{"formula": "NaBi2TaO6", "sg": "R3", "case": "+3% biaxial strain in the (10-10) plane", "xc": "DFT-r2SCAN", "remark": "without LO-TO splitting", "top zone-centre optical mode [cm^-1]": 729}
{"formula": "Rh3Hg2Sb", "sg": "P-3m1", "xc": "DFT-r2SCAN", "remark": "without LO-TO splitting", "top zone-centre optical mode [cm^-1]": 171}